DFT results

1. product complex of the vapor-phase ligand redistribution GeCl$_3$CH$_3$ + Al(CH$_3$)$_3$ → GeCl$_2$(CH$_3$)$_2$ + Al(CH$_3$)$_2$Cl, singlet: ωB97X-D3(BJ) Al–Cl separation for the bond created by the reaction 2.16 Å, Mayer bond order of the Al–Cl bond formed in the reaction 0.96
2. transition state for the gas-phase abstraction reaction AlCl3 + GeH3 → AlCl2 + GeH3Cl, on the doublet potential energy surface: ωB97X-D3(BJ) r_Al–Cl (breaking bond) 2.21 Å, MBO of the breaking Al–Cl bond 0.91, length of the forming Ge–Cl bond 2.48 Å, Mayer bond order (MBO) of the Ge–Cl bond being formed 0.46
3. product complex for the gas-phase protonolysis reaction AlCl3 + HBr → AlBrCl2 + HCl, singlet state: ωB97X-D3(BJ) length of the Al–Cl bond that is cleaved in the reaction 2.50 Å, Al-Cl Mayer bond order (bond broken by the reaction) 0.42, length of the H–Br bond that is cleaved in the reaction 2.87 Å, H-Br Mayer bond order (bond broken by the reaction) 0.00, Al–Br separation for the bond created by the reaction 2.26 Å, Mayer bond order of the Al–Br bond formed in the reaction 1.15
4. the reactant complex of the gas-phase ligand exchange NiCl2 + AlH(CH3)2 → NiHCl + Al(CH3)2Cl, triplet: ωB97X-D3(BJ) Al–Cl separation for the bond created by the reaction 2.29 Å, Mayer bond order of the Al–Cl bond formed in the reaction 0.59
5. gas-phase ligand-exchange TS for SiH$_2$ClCH$_3$ + Al(CH$_3$)$_3$ → SiH$_2$(CH$_3$)$_2$ + Al(CH$_3$)$_2$Cl, singlet path: ωB97X-D3(BJ) length of the forming Al–Cl bond 2.29 Å, Mayer bond order (MBO) of the Al–Cl bond being formed 0.59
6. gas-phase ligand-exchange TS for SnH$_3$Cl + AlH$_3$ → SnH$_4$ + AlH$_2$Cl, singlet path: ωB97X-D3(BJ) length of the forming Al–Cl bond 2.28 Å, Mayer bond order (MBO) of the Al–Cl bond being formed 0.65
7. association complex formed by HfHCl$_3$ and AlH$_3$ in the gas phase before they exchange ligands to yield HfH$_2$Cl$_2$ and AlH$_2$Cl, singlet: ωB97X-D3(BJ) Al–Cl separation for the bond created by the reaction 4.10 Å, Mayer bond order of the Al–Cl bond formed in the reaction 0.00
8. product complex of the vapor-phase ligand redistribution Sn(CH$_3$)Cl$_3$ + Al(CH$_3$)$_3$ → Sn(CH$_3$)$_2$Cl$_2$ + Al(CH$_3$)$_2$Cl, singlet: ωB97X-D3(BJ) Al–Cl separation for the bond created by the reaction 2.20 Å, Mayer bond order of the Al–Cl bond formed in the reaction 0.82